Calculated properties

Mg6Ag5Al (Immm) | r²SCAN (remark: metallic, and in good metals electrons carry most of the heat) | B/G 2.30 | P-wave velocity VP 4.45 km/s | transverse elastic wave velocity vt 2.33 km/s | average acoustic velocity 2.61 km/s | Debye temperature TD 296 K | amorphous limit of the lattice thermal conductivity 0.73 W m-1 K-1
Ni₁₂Al₄C (P4/mmm) | r²SCAN (remark: metallic, and in good metals electrons carry most of the heat) | B/G 2.19 | P-wave velocity VP 6.62 km/s | transverse elastic wave velocity vt 3.52 km/s | average acoustic velocity 3.94 km/s | Debye temperature TD 530 K | amorphous limit of the lattice thermal conductivity 1.6 W m-1 K-1
LaFe₂Ga₂B (P4/mmm) | r²SCAN (remark: metallic, and in good metals electrons carry most of the heat) | B/G 1.42 | P-wave velocity VP 5.39 km/s | transverse elastic wave velocity vt 3.25 km/s | average acoustic velocity 3.59 km/s | Debye temperature TD 427 K | amorphous limit of the lattice thermal conductivity 1.1 W m-1 K-1
YScCr₂O₆ (R3) | r²SCAN+U | B/G 2.02 | P-wave velocity VP 7.70 km/s | transverse elastic wave velocity vt 4.20 km/s | average acoustic velocity 4.69 km/s | Debye temperature TD 629 K | amorphous limit of the lattice thermal conductivity 1.8 W m-1 K-1